Simulation summary

We ran HISS + transition-state theory with r²SCAN prefactors on hydrogen interstitial (H_i) in a-In-Si-Zn-O with In:Si:Zn = 3:1:2 (mean value over samples) (remark: a learned potential made the glass; the activation energy is too high, to judge by measurements on In-Ga-Zn oxides) and found that its common logarithm of the defect's effective diffusion coefficient in cm² s⁻¹, 100 °C, EF = EC, trapping at charge -1 included is -18.4, its common logarithm of the defect's effective diffusion coefficient in cm² s⁻¹, 200 °C, EF = EC, trapping at charge -1 included is -14.8, its common logarithm of the defect's effective diffusion coefficient in cm² s⁻¹, 300 °C, EF = EC, trapping at charge -1 included is -12.4 and its common logarithm of the defect's effective diffusion coefficient in cm² s⁻¹, 400 °C, EF = EC, trapping at charge -1 included is -10.8.
When hydrogen interstitial (H_i) in a-In-Ga-Zn-O with In:Ga:Zn = 1:4:1 (S5 (174-atom structural model)) is calculated with r²SCAN + transition-state theory (remark: a learned potential made the glass; the activation energy is too high, to judge by measurements), the log10 of the defect diffusivity in cm²/s, charge +1, 100 °C is -19.4, the log10 of the defect diffusivity in cm²/s, charge +1, 200 °C is -15.6, the log10 of the defect diffusivity in cm²/s, charge +1, 300 °C is -13.0 and the log10 of the defect diffusivity in cm²/s, charge +1, 400 °C is -11.2.